Computed values

When hexagonal V4AgCuC2 (P-6m2, no. 187) is calculated with HISS, the calculated band gap is 0.00 eV.
When BaAg2SnS2Se2 (C2) (+1% biaxial strain in the (001) plane) is calculated with HSE (remark: without LO-TO splitting), the top zone-centre optical mode is 346 cm-1.
When tetragonal MoIr4Al3 (P4/mmm, no. 123) is calculated with r²SCAN, the density is 13.97 g/cm³, the average nearest-neighbor distance is 2.635 Å, the a is 4.047 Å, the c-axis lattice parameter is 6.860 Å and the mean Ir-site bond distance (CN = 8) is 2.653 Å.
We ran TASK on monoclinic Ga2Al3O8 (C2/m, no. 12) (biaxially strained by +2% in the (010) plane) and found that its D(E) averaged from about 0.4 eV below to about 0.4 eV above E_F is 0.414 states/eV per atom.
We ran GGA-PBEsol on orthorhombic SrMgZn2F8 (Cmmm, no. 65) (biaxially strained by +1.6% in the (001) plane) and found that its softest optical mode frequency at q = 0 (negative if unstable) is 51.44 cm-1, its average high-frequency dielectric constant is 2.316 and its mean long-wavelength refractive index is 1.522.
When AgMgSn (I4mm) is calculated with GGA-PBEsol (remark: doubtful), the D(E) averaged from about 0.2 eV below to about 0.2 eV above E_F is 0.365 states/eV per atom and the Fermi velocity averaged over the Fermi surface is 10.45 10⁵ m/s.
We ran MACE-MPA-0 (machine-learned potential) on 2H-YCuO2 (P63/mmc) (-0.5% biaxial strain in the (0001) plane) and found that its elastic strain energy is 0.451 meV atom⁻¹ and its avg. in-plane stress (+ = tension) is -0.912 GPa.
When cubic Mg3Te2Cl2 (I213, no. 199) is calculated with PET-MAD-S 1.6 (machine-learned potential), the softest optical mode frequency at q = 0 (negative if unstable) is 42.57 cm-1.
We ran r²SCAN on tetragonal Mn8BC3 (P422, no. 89) and found that its D(E) averaged from about 0.4 eV below to about 0.4 eV above E_F is 1.095 states/eV per atom and its frequency of the highest optical mode at Γ in the computed cell is 601.5 cm-1.
When orthorhombic WRuAl2 (Cmcm, no. 63) is calculated with GGA-PBEsol, the softest optical mode frequency at q = 0 (negative if unstable) is -45.93 cm-1.
We ran HSE on KRhSe2 (R3m) (+1.5% biaxial strain in the (0001) plane) and found that its softest optical mode frequency at q = 0 (negative if unstable) is 96.20 cm-1.
We ran r²SCAN on Sr2IrO3 (Immm) and found that its heat of formation is -2.20 eV/atom.
When rhombohedral zinc metasilicate (ZnSiO3) (R3c, no. 161) is calculated with rigid-ion Morse (force field), the softest optical mode frequency at q = 0 (negative if unstable) is 169.1 cm-1.
When tetragonal indium bismuthide (InBi) (I4/m, no. 87) is calculated with TM, the calculated band gap is 0.00 eV.
We ran MACE-MPA-0 (machine-learned potential) on yavapaiite-type BaZrP2O8 and found that its frequency of the highest optical mode at Γ in the computed cell is 1127 cm-1.
When rhombohedral Cd5S2Se2Te (R3m, no. 160) is calculated with r²SCAN, the cell volume per atom is 22.8 Å³ per atom.
We ran HISS on trigonal W2TiSiC4 (P3m1, no. 156) (under biaxial strain of +2% in the (0001) plane, other dimensions fixed) and found that its calculated band gap is 0.00 eV.
We ran PET-MAD-S 1.6 (machine-learned potential) on rhombohedral In2Ga2Al3As7 (R3m, no. 160) and found that its heat of formation is -0.48 eV/atom.
We ran HSE on Sc2RhAu (P4/mmm) (remark: without LO-TO splitting) and found that its top zone-centre optical mode is 284 cm-1.
When rhombohedral Al4P3As (R-3m, no. 166) is calculated with MACE-MPA-0 (machine-learned potential), the C44 is 50.23 GPa, the Poisson's ratio (Voigt–Reuss–Hill average) is 0.290, the speed of sound (longitudinal, polycrystalline) is 6.731 km/s, the transverse sound velocity v_t of the polycrystalline aggregate is 3.659 km/s and the θ_D from the mean sound velocity is 475.3 K.
We ran HSE on monoclinic InAl3P2Sb2 (Cm, no. 8) (biaxially strained by -1% in the (001) plane) and found that its calculated lowest direct bandgap is 1.701 eV, its elastic strain energy is 1.940 meV atom⁻¹ and its avg. in-plane stress (+ = tension) is -1.216 GPa.
We ran PBEsol+D3(BJ) on InB3Sb2As2 (Amm2) (-3% biaxial strain in the (001) plane) and found that its D(E) averaged from about 0.2 eV below to about 0.2 eV above E_F is 0.196 states/eV per atom.
When monoclinic SrTaP2O8 (C2/m, no. 12) (under biaxial strain of +2% in the (001) plane, other dimensions fixed) is calculated with PET-OMAD-S (machine-learned potential), the elastic strain energy is 6.118 meV atom⁻¹ and the avg. in-plane stress (+ = tension) is 3.512 GPa.
When monoclinic Rb2HfBr4I2 (C2/m, no. 12) is calculated with GGA-PBEsol, the cell volume per atom is 36.4 Å³ per atom.